transition-state theory on optB88-vdW//r2SCAN+rVV10 (no better than guessing on published processes) gives the initial uptake of bis(ethylbenzene)molybdenum with no inhibitor on bare (001) face of TiSi2 in the C54 structure versus a-SiO2 with an areal OH density of 4.1 nm⁻² (precursor partial pressure 10 Pa) (remark: r2SCAN+rVV10 missed its lab check on sticking probabilities; first steps on ideal surfaces, not a film's selectivity; one patch of a glass that a learned potential made; the limits are for a further step that takes 1 s or no time; the slab has a lower form; this approach missed its lab check on selectivity; uptake on SiO2 is rough; uptake on TiSi2(001) may be too high) a lower bound on log₁₀(r_TiSi2(001)/r_SiO2) at 150 °C of 0.0, a lower bound on log₁₀(r_TiSi2(001)/r_SiO2) at 250 °C of 2.0, a lower bound on log₁₀(r_TiSi2(001)/r_SiO2) at 350 °C of 2.6, an upper bound on log10(r_TiSi2(001)/r_SiO2) at 150 °C of 3.2, an upper bound on log10(r_TiSi2(001)/r_SiO2) at 250 °C of 6.3 and an upper bound on log10(r_TiSi2(001)/r_SiO2) at 350 °C of 8.4.